At the RPBE ΔSCF on r2SCAN+rVV10 geometries level, a surface Ru atom (bonded to 9 Ru, and to Si and Cl of the adsorbate; 0.2 Å above the adsorbate-free surface's top heavy atom; one of 3 alike) beside reacted Si2Cl6 (split into ClSi (on Ru), 3 × Cl (on Ru) and Cl2Si (on Ru)) on bare Ru(0001) (coverage 0.99 per nm²) (remark: its lab check passed, but had no case like this; other products may be lower) shows a Ru 3d5/2 BE (vs. EF, one-point calibration to experiment) of 279.73 eV and a ruthenium 3d5/2 core-electron binding energy shift (ΔCEBE) from the same level in the substrate of -0.26 eV.